r2SCAN meta-GGA predicts that Ti2BiNaO6 (space group I4mm, tetragonal) has a minimum splitting between the top two valence bands near the VBM of 0.32 eV, a minimum eigenvalue of the hole effective-mass tensor of 1.06 mₑ, a splitting between the spin-up and spin-down valence band maxima of 0.00 eV and a splitting between the top two valence bands at the VBM of 0.41 eV. r2SCAN+rVV10 predicts that Hf3Ba3RbO8F3 (space group P4/nmm, tetragonal) has a minimum splitting between the top two valence bands near the VBM of 0.00 eV, a minimum eigenvalue of the hole effective-mass tensor of 1.20 mₑ, a splitting between the spin-up and spin-down valence band maxima of 0.00 eV and a splitting between the top two valence bands at the VBM of 0.00 eV. r2SCAN+rVV10 gives Hf3Ba4O9F2 (space group P4/nmm, tetragonal) a minimum splitting between the top two valence bands near the VBM of 0.00 eV, a minimum eigenvalue of the hole effective-mass tensor of 1.20 mₑ, a splitting between the spin-up and spin-down valence band maxima of 0.00 eV and a splitting between the top two valence bands at the VBM of 0.00 eV. r2SCAN+rVV10 gives TiBiNaO4 (space group P2/c, monoclinic) a minimum splitting between the top two valence bands near the VBM of 0.06 eV, a minimum eigenvalue of the hole effective-mass tensor of 0.78 mₑ, a splitting between the spin-up and spin-down valence band maxima of 0.00 eV and a splitting between the top two valence bands at the VBM of 0.37 eV. r2SCAN+rVV10 gives Mg9Zn2O10(OH)F (space group R-3m) a minimum splitting between the top two valence bands near the VBM of 0.00 eV, a minimum eigenvalue of the hole effective-mass tensor of 2.00 mₑ, a splitting between the spin-up and spin-down valence band maxima of 0.00 eV and a splitting between the top two valence bands at the VBM of 0.00 eV. r2SCAN+rVV10 predicts that CaMg2Mn2C5N10 (space group P-1, triclinic) has a minimum splitting between the top two valence bands near the VBM of 0.33 eV, a minimum eigenvalue of the hole effective-mass tensor of 0.75 mₑ, a splitting between the spin-up and spin-down valence band maxima of 0.00 eV and a splitting between the top two valence bands at the VBM of 0.54 eV.